DFT results

When the elementary reaction Ti(CH3C(CH2)CH3)Cl3* → TiCl3* + CH3C(CH2)CH3* on the Al termination of Al3Ti(110) is calculated with rev-vdW-DF2 (remark: the barrier may be far too high, as the path may not begin at the reactant's lowest pose), the Ti-C separation at the saddle point for the dissociating bond is 2.63 Å, the ν_imag of the transition state (magnitude, slab frozen) is 107 cm^-1, the net charge on the adsorbate at the saddle point (Bader partitioning) is -1.28 e and the ZPE correction to the forward barrier is 0.02 eV.
When Hf0.5Zr0.5O2:(In,Ta) in the polar Pca2₁ phase, on 6.25% and 6.25% of cation sites respectively (stress-free, one quasi-random Hf14Zr14In2Ta2O64 cell, single domain, axis 1 the long one and 3 along the polarization as counted from fluorite) is calculated with DFT (LDA) (remark: not checked against measurements), the 33 component of the piezoelectric stress tensor e is -1.62 C m⁻², the 31 component of the piezoelectric stress tensor e is -1.48 C m⁻², the 32 component of the piezoelectric stress tensor e is -1.48 C m⁻², the 15 component of the piezoelectric stress tensor e is -0.19 C m⁻² and the 24 component of the piezoelectric stress tensor e is 0.73 C m⁻².
We ran PBE0-D3(BJ) on the gas-phase reaction SbH2(SMe) → SbH2 + SMe and found that its Sb-S internuclear distance to the outgoing ligand in the undissociated reactant is 2.409 Å, its cumulative Wiberg-Mayer bond order of the leaving ligand to the remaining fragment is 0.98, its inverse compliance constant of the breaking bond is 186 N/m, its total Bader charge of the departing ligand in the reactant complex is -0.38 e and its unrelaxed electronic dissociation energy is 247 kJ/mol.
When vapor-phase SiCl2 insertion into a bond of WO2Cl2 producing WO2(SiCl3)Cl is calculated with ωB97X-D3(BJ), the ΔSr(T = 298 K, P = 1 bar) is -164.0 J/(mol K) and the ZPE contribution to the enthalpy of reaction is 5.2 kJ/mol.
When thermal ALD of Mo on Mo(110) from MoCl4, then O2, then CH3OH (doses: 10 Pa for 2 s then 100 Pa for 10 s then 100 Pa for 10 s, with 5 s purges) is calculated with a mean-field microkinetic model on r2SCAN+rVV10//rev-vdW-DF2 (worse than guessing on published processes) (remark: this model missed its lab check; saturation is unsure, as dense layers rebuild the surface; no growth of Mo, with solid MoO2 favoured; that may be false, as this functional puts deposition too far uphill), the net Mo growth per cycle at 100 °C is 0.00 atoms/nm², the net Mo growth per cycle at 200 °C is 0.00 atoms/nm², the net Mo growth per cycle at 300 °C is 0.00 atoms/nm² and the net Mo growth per cycle at 400 °C is 0.00 atoms/nm².
We ran HSE06 ΔSCF on r2SCAN geometries on N on O's site next to interstitial Li in alpha-quartz SiO2 in P3221 (charge 0, atom: Si with 1 N at 1.63 Å, 3 O at 1.63 to 1.69 Å and 1 Li at 2.52 Å, 1.6 Å from the defect) (remark: such values missed their lab check; the frozen core may make Si's shifts 10 to 20% too large) and found that its ΔBE(Si 2p) vs. defect-free bulk is -1.12 eV.
When the gas-phase dissociation MoMeCl3⁻ → MoMeCl2⁻ + Cl is calculated with ωB97M-V//ωB97X-D3(BJ) (remark: not checked against measurements), the energy of dissociation at 0 K is 4.02 eV.
When pseudomorphic Rh/Al(111) (3 monolayers) is calculated with r2SCAN+rVV10, the surface work function is 4.92 eV, the minimum interatomic distance between the first monolayer and substrate Al is 2.49 Å, the absolute Hirshfeld spin moment per atom of the top layer is 1.38 μ_B and the top-layer d-band center, εd − EF is -1.78 eV.
When the gas-phase ion-pair formation e⁻ + SiH2(OtBu) → SiH(OtBu)⁺ + H⁻ + e⁻ is calculated with PBE0-D3(BJ)//ωB97X-D3(BJ) (remark: not checked against measurements), the minimum energy thermochemically required for the reaction at 0 K is 9.71 eV.
When polar orthorhombic (Pca21) Hf0.5Zr0.5O2 ((001) film at +2% biaxial strain, one quasi-random Hf16Zr16O64 cell) is calculated with r2SCAN+rVV10 (remark: not checked against measurements), the lattice parameter a is 5.355 Å, the b-axis lattice parameter is 5.141 Å and the c lattice parameter is 5.006 Å.
When substitutional C on the O site in m-HfO2 (charge +4, at a 3-fold site of O, C1 symmetry, local vibrational mode: the 3rd highest of 3) is calculated with RPBE at r2SCAN's lattice (remark: its lab check passed, but had no case like this; may lie within the host's longitudinal optical band), the harmonic wavenumber ν̃ is 839 cm^-1.
We ran r2SCAN ΔSCF on r2SCAN+rVV10 geometries on a surface Ge atom (bonded to H and 2 Ge, and to C of the adsorbate; 0.1 Å above the adsorbate-free surface's top heavy atom) beside reacted CO (inserted into a surface Ge-Si bond) on Si0.5Ge0.5(100)-(2×1) with the dangling bond of every dimer atom saturated by one H (coverage 0.82 per nm²) (remark: one random arrangement of the alloy; a 3p hole stands in for the 3d one; other products may be lower) and found that its Ge 3d5/2 XPS peak position on a binding-energy scale zeroed at the adsorbate-free surface's vacuum level and calibrated with one measured line is 33.85 eV, its EB(Ge 3d5/2) − EB(substrate Ge 3d5/2) is 0.22 eV, its Ge 3d5/2 core-level shift excluding final-state screening, relative to the same line of the substrate is -0.04 eV and its Ge 3d5/2 core-level shift from the substrate line (final-state part only) is 0.26 eV.
We ran DD-RSH-CAM on Ru on Y's site in YAl3N4 in Cm (an ordered alloy) (remark: the carriers may be the host's own; a charge may not be stable) and found that its maximum stable charge state is 3 e.
When the reactant complex of the gas-phase reaction MoOCl4 + SiF(OSiH3)3 → MoOCl3F + SiCl(OSiH3)3 (singlet; second reactant: a molecular model of a fluoride; surface modeled: silica) is calculated with ωB97X-D3(BJ), the entropy difference ΔS vs. free reactants (298 K, 1 bar) is -174.8 J/(mol K) and the q_Hirshfeld (first reactant fragment) is 0.03 e.
When Pt on Nb's site in Nb in Im-3m is calculated with RPBE + defect scattering theory, the dρ_0/dc (c → 0) is 2.45 μΩ cm per at.%.
We ran r2SCAN molecular dynamics on one impact of a neutral 5 eV Ar atom on graphite(0001) (incident at 60° from the normal, on a line that passes 1.74 Å from C at the top and 1.03 Å from C at the top, slab at 0 K, depths below the host's highest atom, negative above it) (remark: one trajectory, not a mean) and found that its projectile nearest-neighbour distance after 1.3 fs is 3.50 Å, its projectile nearest-neighbour distance after 15.6 fs is 3.26 Å, its projectile nearest-neighbour distance after 28.6 fs is 3.04 Å, its projectile nearest-neighbour distance after 41.6 fs is 2.66 Å, its projectile nearest-neighbour distance after 57.2 fs is 2.45 Å and its projectile nearest-neighbour distance after 72.8 fs is 2.59 Å.
We ran rev-vdW-DF2 on the reaction C6H6* → CHCHCHCHCHCH* on Al-terminated γ-TiAl(110) and found that its C–C distance at the transition state (breaking bond) is 1.99 Å, its ν_imag of the transition state (magnitude, slab frozen) is 441 cm^-1, its net charge on the adsorbate at the saddle point (Bader partitioning) is -3.10 e and its ZPE correction to the forward barrier is -0.23 eV.
When the complex formed by an Al-site vacancy and substitutional Ga on the Al site in alpha-Al2O3 in R-3c (charge -3, atom: O with 2 Al at 1.76 to 1.83 Å and 1 Ga at 1.80 Å, 1.8 Å from the defect) is calculated with PBEsol ΔSCF on r2SCAN geometries (remark: such values missed their lab check), the ΔBE(O 1s) vs. defect-free bulk is -1.88 eV.
When the reaction La(CH3COO)2* + F* → La vacancy + LaF(CH3COO)2(g) at a top La atom (originally bonded to 9 F) on (0001) LaF3 (1.33 nm² cell) is calculated with rev-vdW-DF2//r2SCAN+rVV10 (remark: not checked against measurements), the energy required for desorption of the etch product is 5.24 eV.
When tetrakis(ethylmethylamido)hafnium adsorbed on a full inhibitor layer of pyridine (bound by pyridine → pyridine*; 2.5 per nm²), less one molecule per cell, on bare Ru(0001) (1.57 nm² cell) is calculated with transition-state theory on optB88-vdW//r2SCAN+rVV10 (remark: not checked against measurements; with estimated vibrations), the Arrhenius E_des for intact molecular desorption at 250 °C is 1.32 eV, the log10 k_des (k_des in s⁻¹) for desorption of the intact molecule at 150 °C is 4.7, the log10 k_des (k_des in s⁻¹) for desorption of the intact molecule at 250 °C is 7.8 and the log10 k_des (k_des in s⁻¹) for desorption of the intact molecule at 350 °C is 9.8.
When the reaction MoO2Cl2 → MoO2Cl* + Cl* on amorphous InGaZnO4 with 6.9 OH per nm² (1.16 nm² cell) is calculated with r2SCAN+rVV10 (remark: not checked against measurements; one patch of a glass that a learned potential made; the slab has a lower form), the energy change of reaction from isolated reactants to adsorbed products is -2.18 eV.
We ran r2SCAN+rVV10 on the reaction Ru(PhEt)(Et-chd) → Ru(PhEt)* + Et-chd (Ru(PhEt)(Et-chd) = (1-ethyl-1,4-cyclohexadiene)(ethylbenzene)ruthenium) on hydroxylated m-ZrO2(-111) surface (4.5 bridging OH/nm²) (1.33 nm² cell) (remark: not checked against measurements; a structure isn't fully relaxed) and found that its energy change of reaction from isolated reactants to adsorbed products is -0.33 eV, its reaction energy from the separated reactants to the separated products is 0.25 eV, its reaction energy between isolated reactants and isolated products, surface annealed is 0.10 eV and its by-product desorption energy is 0.58 eV.
We ran r2SCAN-D4//ωB97X-D3(BJ) on the gas-phase dissociative ionization e⁻ + AlHMe → AlH⁺ + CH3 + 2 e⁻ (remark: not checked against measurements) and found that its minimum energy thermochemically required for the reaction at 0 K is 10.11 eV.
We ran PBE0-D3(BJ)/SMD//B3LYP-D4 with no outer waters on [ZrF(OH)3(H2O)2](aq) (distorted Oh, singlet) → [ZrF(OH)3(H2O)](aq) (TBP, singlet) (balanced by liquid water) (remark: not checked against measurements) and found that its Gibbs energy change under standard-state conditions at 25 °C is 8.9 kJ/mol.